TaPt3 on H-terminated diamond(111) by DFT-r2SCAN -> interface energy 1.10 J/m²
film of Ti3Pd5 on gallium arsenide (001) by DFT-r2SCAN -> interface energy 0.47 J/m²
film of molybdenum phosphide on germanium(110) by DFT-r2SCAN -> interface energy 1.36 J/m²
TiSi on O-terminated diamond(001) by DFT-r2SCAN -> interface energy -4.66 J/m²